Simulation summary

formula & system & functional & remark & d$_{TS}$(Ti-F), breaking bond [angstrom] & ν‡ (magnitude of the imaginary frequency, fixed slab) [cm-1] & Bader charge on the adsorbate in the transition state (net) [e] & E$_{ZPE}$(TS) − E$_{ZPE}$(IS) [eV] \\
\hline
decomposition of adsorbed TiF$_{4}$ to adsorbed TiF$_{3}$ and adsorbed F on aluminum-terminated Al$_{3}$Ti(110) with 17.1 preadsorbed aluminum atoms per square nanometer & periodic surface cell of 1.4 square nanometres & rev-vdW-DF2 & a structure isn't fully relaxed; DFT didn't follow the whole path & 1.94 & 35 & -0.96 & 0.00 \\